Relaxed structures from a DFT study of an O vacancy near the interface of amorphous Al2O3 on ZnO(11-20)

They can include metastable forms and reference structures, such as a clean host or a free molecule. Learned potentials proposed many of the starting structures, and made any amorphous part.

A periodic cell (Al100O277Zn128, charge +1, net moment 1 μB), relaxed in HSE06:
505
Lattice="11.2082 10.4233 0 -11.2082 10.4233 0 0 0 24.4161" pbc="T T T"
O -3.78 10.641 0.309
Zn 7.416 13.241 0.251
O -7.262 7.167 0.495
O 3.94 7.22 0.51
Zn -1.768 10.226 0.528
Zn -3.463 13.107 0.488
O -1.424 1.726 0.604
Zn 3.819 5.236 0.631
Zn -3.671 7.024 0.555
O 7.558 10.083 0.566
Zn 9.56 10.213 0.585
O -1.485 12.205 0.611
Zn 3.818 15.585 0.613
O 1.865 4.64 0.738
O -3.673 4.86 0.702
O 1.856 15.063 0.74
Zn 1.859 2.65 0.793
O -1.71 7.209 0.794
Zn 1.97 7.925 0.752
Zn 7.628 7.955 0.795
O -9.174 9.835 0.784
O 1.974 9.824 0.795
O 3.76 12.512 0.824
O -7.394 12.552 0.802
Zn 1.843 13.058 0.777
O -3.612 15.038 0.767
O -1.732 17.744 0.821
Zn 1.984 18.356 0.759
Zn -1.77 5.14 0.905
Zn -7.442 10.543 0.897
Zn 3.719 10.498 0.908
Zn -1.87 15.726 0.945
O 6.742 12.599 2.144
Zn -6.359 7.827 2.245
Zn -4.482 10.576 2.203
O -4.471 12.55 2.22
Zn -0.814 2.48 2.296
O 4.732 4.697 2.28
O -4.547 7.145 2.323
O 6.686 7.246 2.345
Zn 4.834 7.86 2.257
O -6.318 9.82 2.289
O -0.896 9.793 2.267
O 10.403 9.79 2.339
O 4.877 9.856 2.32
Zn -10.147 10.401 2.342
Zn 0.985 10.407 2.325
Zn 6.735 10.605 2.269
Zn -0.818 12.986 2.302
O 4.702 15.057 2.286
Zn -4.56 15.67 2.281
O 1.094 1.968 2.393
O -0.775 4.486 2.392
Zn -4.611 5.14 2.387
O 1.096 7.206 2.415
Zn -0.776 7.834 2.38
O 1.057 12.4 2.391
Zn 4.848 13.089 2.384
Zn -6.315 13.161 2.379
O -0.788 14.982 2.386
O 1.134 17.632 2.422
Zn -0.725 18.259 2.427
Zn 1.048 5.256 2.461
Zn 1.049 15.679 2.468
O -3.616 9.816 3.81
O -1.716 1.957 3.948
O -7.286 7.223 3.891
O 3.906 7.245 3.896
Zn -3.59 7.822 3.888
O 7.607 9.839 3.875
Zn -7.281 10.425 3.939
Zn -1.741 10.42 3.932
O -7.271 12.414 3.925
O -1.724 12.402 3.939
Zn 7.637 13.027 3.876
Zn -3.58 13.077 3.898
O -3.617 15.049 3.94
Zn 2.057 2.594 3.996
O -3.595 4.574 3.957
O 2.032 4.577 3.997
Zn -1.728 5.184 4.005
Zn 3.879 5.265 3.962
O -1.724 7.163 3.971
Zn 7.622 7.844 3.965
Zn 2.029 7.855 4.009
O -9.157 9.823 3.976
O 2.002 9.828 3.957
Zn 3.886 10.414 3.956
Zn 9.493 10.4 3.97
O 3.913 12.402 3.953
Zn 2.033 13.006 3.993
O 2.023 14.99 4.006
Zn -1.744 15.623 4.014
Zn 3.866 15.67 3.966
O -1.718 17.608 3.996
Zn 2.058 18.275 4.026
Zn -6.356 7.806 5.546
O -6.355 9.784 5.54
O -0.795 9.776 5.546
Zn -4.483 10.404 5.503
Zn 6.708 10.406 5.545
O -4.485 12.389 5.521
O 6.717 12.39 5.513
O 1.114 1.964 5.602
Zn -0.761 2.572 5.567
O -0.765 4.553 5.594
O 4.822 4.588 5.556
Zn -4.506 5.213 5.574
Zn 1.098 5.191 5.629
O -4.486 7.192 5.551
O 1.102 7.174 5.613
O 6.705 7.2 5.589
Zn -0.777 7.79 5.583
Zn 4.834 7.812 5.558
O 4.835 9.788 5.553
O 10.442 9.772 5.583
Zn -10.105 10.406 5.598
Zn 1.078 10.406 5.593
O 1.1 12.386 5.609
Zn -6.351 13.026 5.565
Zn -0.772 13 5.566
Zn 4.851 13.024 5.574
O -0.775 14.982 5.599
O 4.829 15.009 5.554
Zn -4.515 15.642 5.571
Zn 1.091 15.611 5.635
O 1.114 17.594 5.619
Zn -0.761 18.213 5.612
O -3.559 9.757 7.124
O 7.653 9.759 7.149
Zn 7.665 12.979 7.147
O -1.674 1.929 7.195
Zn 2.057 2.568 7.229
O -3.558 4.539 7.155
O 2.041 4.549 7.229
Zn -1.686 5.156 7.235
Zn 3.904 5.18 7.201
O -1.689 7.14 7.205
O -7.28 7.162 7.171
O 3.915 7.162 7.18
Zn -3.556 7.779 7.19
Zn 2.041 7.782 7.239
Zn 7.653 7.781 7.219
O -9.16 9.761 7.201
O 2.031 9.763 7.193
Zn -7.288 10.389 7.167
Zn -1.689 10.369 7.217
Zn 3.903 10.393 7.178
Zn 9.524 10.37 7.235
O -7.278 12.374 7.172
O -1.676 12.352 7.196
O 3.924 12.376 7.18
Zn -3.545 12.981 7.154
Zn 2.05 12.991 7.23
O -3.565 14.964 7.157
O 2.042 14.973 7.232
Zn -1.693 15.579 7.243
Zn 3.906 15.604 7.198
O -1.689 17.563 7.221
Zn 2.054 18.204 7.245
Zn -0.729 2.517 8.82
O -0.748 4.499 8.84
O 4.845 4.538 8.812
Zn -4.489 5.156 8.77
O -4.47 7.137 8.837
Zn -0.738 7.747 8.816
Zn -6.342 7.769 8.799
Zn 4.861 7.77 8.803
O -6.343 9.745 8.767
O -0.755 9.726 8.838
O 4.86 9.746 8.768
Zn -4.465 10.348 8.78
Zn -10.093 10.371 8.831
Zn 1.107 10.373 8.828
Zn 6.738 10.351 8.798
O -4.451 12.332 8.785
O 6.756 12.336 8.781
Zn -0.731 12.94 8.822
Zn -6.315 12.978 8.784
Zn 4.892 12.981 8.788
O -0.749 14.923 8.845
O 4.847 14.964 8.81
Zn -4.492 15.578 8.775
Zn -0.733 18.17 8.829
O 1.154 1.932 8.864
Zn 1.117 5.133 8.874
O 1.134 7.121 8.87
O 6.732 7.136 8.856
O 1.152 12.356 8.869
Zn 1.117 15.556 8.877
O 1.14 17.544 8.873
O -0.747 20.149 8.853
O -3.541 4.486 10.333
O -3.542 14.908 10.338
O -1.62 1.827 10.446
Zn 3.917 5.135 10.443
O -7.244 7.118 10.427
O -1.648 7.068 10.421
O 3.958 7.117 10.429
O -9.155 9.709 10.409
O -3.512 9.678 10.358
O 2.047 9.711 10.404
O 7.696 9.678 10.369
Zn -7.298 10.367 10.374
Zn 3.903 10.37 10.373
O -1.62 12.251 10.448
O -7.217 12.354 10.403
O 3.99 12.357 10.405
Zn -3.482 12.927 10.383
Zn 7.727 12.927 10.381
Zn 3.918 15.558 10.44
O -1.648 17.49 10.43
Zn 2.119 2.536 10.488
O 2.046 4.529 10.496
Zn -1.665 5.072 10.498
Zn -3.514 7.711 10.461
Zn 2.089 7.745 10.469
Zn 7.695 7.712 10.475
Zn -1.635 10.254 10.547
Zn 2.117 12.96 10.493
O 2.046 14.954 10.498
Zn -1.666 15.495 10.504
Zn 2.093 18.166 10.475
Zn 9.573 10.253 10.557
O -6.28 9.727 11.935
O 4.925 9.727 11.928
Zn -0.579 2.365 12.023
Zn -4.401 5.078 12.013
O 6.798 12.254 12.049
Zn -0.58 12.788 12.027
Zn -4.402 15.5 12.018
O 1.305 1.784 12.144
O -0.683 4.342 12.082
Zn -0.746 7.61 12.083
Zn -6.332 7.733 12.073
Zn 4.875 7.734 12.071
Zn -4.391 10.221 12.06
Zn 1.2 10.234 12.149
Zn 6.814 10.221 12.073
O 1.304 12.209 12.149
O -4.412 12.252 12.05
Zn -6.32 12.91 12.08
Zn 4.889 12.91 12.081
O -0.684 14.766 12.089
O -6.309 14.934 12.094
O 4.901 14.935 12.092
Zn -0.746 18.03 12.094
Zn 1.157 5.087 12.227
O -4.471 7.064 12.238
O 6.733 7.063 12.245
O 1.219 7.151 12.24
O -0.688 9.595 12.209
Zn -10.005 10.232 12.152
Zn 1.156 15.508 12.231
O 1.221 17.572 12.245
O -0.685 20.015 12.216
O -3.194 4.121 13.134
O -3.195 14.542 13.14
O -1.983 6.502 13.208
O -3.139 9.256 13.19
O 8.073 9.252 13.193
O -8.543 9.4 13.221
O 2.664 9.403 13.216
O -1.987 16.923 13.213
O 2.468 4.166 13.395
O 3.751 6.775 13.409
O -7.482 12.019 13.382
O -1.908 11.95 13.43
O 3.726 12.022 13.384
O 9.304 11.95 13.427
Al -3.451 12.863 13.44
Al 7.761 12.866 13.437
O 2.468 14.59 13.395
O 3.752 17.197 13.411
Al -7.057 10.313 13.514
Al 4.151 10.316 13.507
Al -1.547 4.815 13.646
Al 4.004 5.019 13.599
Al -3.349 7.556 13.584
Al 7.857 7.554 13.59
Al 2.288 7.751 13.585
Al 4.003 15.441 13.595
Al 2.288 18.172 13.592
Al 2.177 2.395 13.744
Al -1.548 15.238 13.655
Al 2.176 12.819 13.754
Al -1.622 9.941 13.905
Al 9.59 9.936 13.909
O 0.572 2.866 14.363
O 0.21 5.537 14.352
O 0.569 13.293 14.367
O 0.205 15.962 14.362
O -5.689 9.978 14.485
O 5.528 9.979 14.464
O -0.117 0.259 14.622
O -0.121 10.685 14.619
Al -0.816 1.946 14.85
O -1.273 8.337 14.832
O -4.423 12.419 14.831
O 6.786 12.421 14.826
O -1.272 18.757 14.842
Al -0.819 12.372 14.854
O -6.293 14.633 14.858
O 4.907 14.634 14.858
O -1.69 3.703 15.078
Al -0.071 7.064 15.144
O 1.353 8.115 15.089
O -1.692 14.126 15.088
O 1.355 18.536 15.098
Al -0.07 17.486 15.161
Al 1.279 4.338 15.296
O -3.689 7.324 15.336
O 7.518 7.323 15.341
Al 1.271 14.763 15.309
Al -4.427 10.686 15.392
Al 6.784 10.687 15.381
O -2.665 10.374 15.527
O 8.545 10.379 15.523
O 2.736 5.546 15.7
Al -10.229 9.85 15.72
Al 0.979 9.852 15.711
O 2.411 10.788 15.739
O 2.729 15.972 15.709
O 2.512 2.982 15.782
O -8.79 10.775 15.754
O 2.505 13.411 15.785
Al -5.06 13.643 15.957
Al 6.14 13.641 15.95
Al 3.773 4.153 16.253
O -4.36 4.855 16.253
O -6.236 7.701 16.341
O 4.974 7.705 16.334
Al -2.235 7.815 16.27
Al 3.77 14.578 16.257
O -4.352 15.278 16.263
Al -2.238 18.237 16.279
Al -4.902 6.528 16.428
Al 6.305 6.527 16.435
O -1.083 1.827 16.61
O -0.916 6.656 16.635
O -1.083 12.248 16.615
O -0.92 17.08 16.648
Al -1.247 3.581 16.779
Al -1.249 14.003 16.79
O 0.355 4.366 16.876
Al -8.055 11.936 16.862
Al 3.148 11.937 16.86
O 4.638 13.117 16.944
O 0.35 14.79 16.889
Al 3.436 6.745 16.973
O -6.565 13.122 16.954
Al 3.426 17.164 16.982
O -4.874 10.491 17.079
O 6.329 10.491 17.064
Al -1.762 10.619 17.083
Al 9.444 10.62 17.083
O -0.133 9.739 17.21
O -0.135 20.161 17.217
O -3.943 13.17 17.36
O 7.254 13.172 17.358
O 4.532 5.374 17.468
O 4.523 15.794 17.479
Al -6.196 9.127 17.61
Al 5.014 9.132 17.612
O 1.723 6.819 17.716
O -2.507 8.779 17.697
O 8.7 8.791 17.698
O 1.709 17.235 17.731
Al -3.806 4.57 17.911
O -7.261 10.509 17.871
O 3.937 10.506 17.853
Al -3.798 14.996 17.921
Al 0.183 5.913 17.962
O -4.021 6.564 18.01
Al 0.165 16.333 17.986
O -4.02 16.997 18.014
O -2.038 4.427 18.144
Al -4.187 11.683 18.228
Al 7.009 11.679 18.217
O -2.031 14.855 18.157
O -7.372 7.92 18.392
O 3.85 7.915 18.391
O -9.073 12.032 18.435
O 2.14 12.038 18.442
O -2.537 11.158 18.622
O 8.664 11.173 18.616
O 2.753 4.163 18.866
Al -3.631 8.066 18.868
Al 7.571 8.081 18.875
Al -0.122 9.053 18.86
O 2.752 14.591 18.887
Al -0.142 19.464 18.866
Al 4.487 4.474 19.01
Al 4.482 14.905 19.029
Al 1.305 3.061 19.091
O -0.513 7.323 19.112
Al 2.337 7.672 19.131
O -5.082 9.07 19.139
O 6.127 9.098 19.137
Al 1.306 13.484 19.112
O -0.537 17.739 19.137
Al 2.324 18.091 19.138
Al -8.399 10.567 19.18
Al 2.823 10.573 19.182
O -4.966 14.583 19.232
O 6.241 14.594 19.234
O -9.607 9.261 19.307
O 1.614 9.264 19.3
O -0.361 2.401 19.354
O 0.363 4.768 19.398
O -0.358 12.821 19.378
O 0.367 15.188 19.419
Al -1.255 3.955 19.725
Al -1.258 14.379 19.749
O -4.923 11.878 19.924
O 6.277 11.896 19.907
Al -1.54 11.696 20.082
Al 9.671 11.703 20.07
O -0.84 9.956 20.209
O 10.36 9.972 20.209
O -2.572 2.785 20.338
O -2.583 13.201 20.32
Al -5.514 10.239 20.409
Al 5.708 10.255 20.43
O 2.162 6.661 20.474
O -3.054 7.687 20.498
O 8.14 7.729 20.501
Al 6.951 13.543 20.493
Al -4.258 13.558 20.516
O 2.179 17.091 20.494
Al 2.314 4.822 20.64
Al -1.386 6.938 20.604
O 3.904 10.313 20.646
Al -1.427 17.37 20.645
O -7.311 10.313 20.652
Al 2.304 15.247 20.662
O 4.178 4.748 20.751
O 4.176 15.164 20.777
O 1.742 3.054 20.862
O -1.758 5.226 20.897
O 1.746 13.482 20.881
O -1.761 15.645 20.92
O -4.347 4.352 21.801
O -0.205 7.585 21.776
O -4.593 9.582 21.796
O 6.636 9.671 21.821
O -4.358 14.808 21.804
O -0.195 18.031 21.77
O -1.035 1.237 21.98
Al -0.355 9.959 21.965
O -9.847 10.591 22.024
O 1.36 10.592 22.034
O -1.081 11.621 21.983
Al -0.353 20.39 21.958
Al 5.268 5.125 22.058
O 5.45 6.876 22.12
Al 1.602 7.089 22.134
Al -4.113 7.723 22.058
Al 7.096 7.799 22.103
Al 5.268 15.482 22.092
Al 1.587 17.53 22.139
Al 1.573 1.979 22.179
O -5.756 6.828 22.166
Al 1.625 12.397 22.197
O 1.847 5.277 22.339
Al -8.091 10.131 22.319
Al 3.122 10.119 22.318
O 1.827 15.716 22.363
Al -2.581 4.908 22.476
O -8.279 8.295 22.541
O 2.921 8.282 22.523
Al -2.592 15.355 22.517
O -7.979 12.015 22.723
O 3.277 12.003 22.703
O -2.824 6.713 22.832
O -2.753 17.207 22.79
O -2.475 13.709 23.144
O -2.477 3.31 23.22
Al -1.097 2.296 23.401
Al -6.659 7.906 23.39
Al 4.571 7.949 23.388
O -1.093 9.21 23.418
Al -1.093 12.723 23.372
O -1.062 19.659 23.415
O 0.665 2.845 23.484
O 4.556 4.277 23.468
O -0.894 5.284 23.535
Al -0.952 7.345 23.544
O -6.644 9.837 23.524
O 4.506 9.829 23.549
Al -4.83 9.947 23.544
O 0.668 13.202 23.491
O 4.629 14.589 23.502
Al -0.996 17.795 23.53
Al 6.353 10.181 23.584
O 6.099 12.019 23.623
Al -6.775 12.952 23.6
O -0.914 15.735 23.593
Al 0.856 5.033 23.725
Al 4.522 12.812 23.652
O 6.382 8.271 23.789
Al 0.837 15.527 23.764
O 0.879 6.969 23.895
O -4.768 8.2 23.859
O 0.865 17.426 23.906
